{"formula": "ordered Sr0.375Ca0.625", "sg": "Cmmm, no. 65", "xc": "r2SCAN meta-GGA", "lattice parameter along the a axis [Å]": 11.46, "cell length b [Å]": 11.52, "c lattice constant [Å]": 5.811}
{"formula": "TiMoAl4", "sg": "I-4m2, no. 119", "case": "Mn substitutional on Mo (Mn_Mo), site fraction 1/4", "xc": "HSE06 hybrid DFT", "electronic DOS in a window of about ±0.4 eV centered on the Fermi energy [states/eV per atom]": 0.382, "spin polarization P close to the Fermi level [%]": -3.00, "total magnetic moment per cell [μ_B]": 3.875, "largest atomic spin magnetic moment [μ_B]": 3.904}